Calculated properties

Within r2SCAN, cubic CoSi3 (Im-3, cubic) is found to have a largest site-resolved magnetic moment of 0.23 Bohr magnetons, a spontaneous magnetization of 0.06 T, an unsigned degree of spin polarisation at EF of 2 % and an energy gain of the FM state over the most stable alternative spin configuration of 5 meV per magnetic atom.
In the lab, MnF2 (rutile, P42/mnm) shows an ordered moment of 5 μB (for Mn). MnF2 (Pbcn) was studied in HSE06, where its largest site-resolved magnetic moment equals 4.25 Bohr magnetons, its spontaneous magnetization equals 0.00 T and its energy gain of the FM state over the most stable alternative spin configuration equals -22 meV per magnetic atom.
VWO4 (P-1) was studied in r²SCAN+U, where its largest site-resolved magnetic moment equals 1.53 Bohr magnetons, its spontaneous magnetization equals 0.00 T and its energy gain of the FM state over the most stable alternative spin configuration equals -5 meV per magnetic atom.
Within r²SCAN+U, monoclinic CrMg2O8Ti2 (P21/c, monoclinic) (remark: the magnetic order is undecided) is found to have a largest site-resolved magnetic moment of 1.92 Bohr magnetons, a spontaneous magnetization of 0.18 T and an energy gain of the FM state over the most stable alternative spin configuration of 0.0 meV per magnetic atom.
O3-NaO2Ti was studied in r2SCAN (remark: the magnetic order is undecided), where its largest site-resolved magnetic moment equals 0.67 Bohr magnetons, its spontaneous magnetization equals 0.00 T, its unsigned degree of spin polarisation at EF equals 0.00 % and its energy gain of the FM state over the most stable alternative spin configuration equals -2 meV per magnetic atom.
Within r2SCAN, trigonal C8O6V3 (P-31m, trigonal) (remark: the magnetic order is undecided) is found to have a largest site-resolved magnetic moment of 0.87 Bohr magnetons, a spontaneous magnetization of 0.21 T, an unsigned degree of spin polarisation at EF of 88 % and an energy gain of the FM state over the most stable alternative spin configuration of 0.0 meV per magnetic atom.
Within r²SCAN+U, tetragonal BaCuF4 (I4/mcm, tetragonal) (remark: the magnetic order is undecided) is found to have a largest site-resolved magnetic moment of 0.78 Bohr magnetons, a spontaneous magnetization of 0.00 T and an energy gain of the FM state over the most stable alternative spin configuration of 0.0 meV per magnetic atom.
tetragonal IrO6Sn2 (P42/mnm, tetragonal) was studied in HSE06 (remark: the magnetic order is undecided), where its largest site-resolved magnetic moment equals 0.51 Bohr magnetons, its spontaneous magnetization equals 0.00 T and its energy gain of the FM state over the most stable alternative spin configuration equals -1 meV per magnetic atom.
tetragonal Cu2O5Pd3 (P42/m, tetragonal) was studied in r²SCAN+U, where its largest site-resolved magnetic moment equals 0.63 Bohr magnetons, its spontaneous magnetization equals 0.00 T and its energy gain of the FM state over the most stable alternative spin configuration equals -36 meV per magnetic atom.
cubic Mg2MnO8Ti3 (P213, cubic) was studied in r2SCAN, where its largest site-resolved magnetic moment equals 3.91 Bohr magnetons, its spontaneous magnetization equals 0.00 T and its energy gain of the FM state over the most stable alternative spin configuration equals -13 meV per magnetic atom.
Within r2SCAN, tetragonal CoFe5Ni4 (P4/m, tetragonal) is found to have a largest site-resolved magnetic moment of 2.99 Bohr magnetons, a spontaneous magnetization of 1.97 T, an unsigned degree of spin polarisation at EF of 64 % and an energy gain of the FM state over the most stable alternative spin configuration of 103 meV per magnetic atom.
Within r2SCAN, monoclinic F5V2 (C2/c, monoclinic) is found to have a largest site-resolved magnetic moment of 2.09 Bohr magnetons, a spontaneous magnetization of 0.67 T and an energy gain of the FM state over the most stable alternative spin configuration of 3 meV per magnetic atom.